First-principles data

amorphous Si44O66 cell representing SiOₓ at x = 1.5, one N2 molecule / PBE0-D3(BJ) on r2SCAN+rVV10 geometries (remark: not checked against measurements; the glass is a bond-switching model; in some cells a lower site may be missing) / binding energy at the deepest site in the host (free gas as zero, negative if bound, median across 5 cells) -0.27 eV
Na2Si2O5 with an amorphous structure, one Ar atom / PBE0-D3(BJ) on r2SCAN+rVV10 geometries (remark: not checked against measurements; a learned potential made the glass) / binding energy at the deepest site in the host (free gas as zero, negative if bound, median across 5 cells) 0.09 eV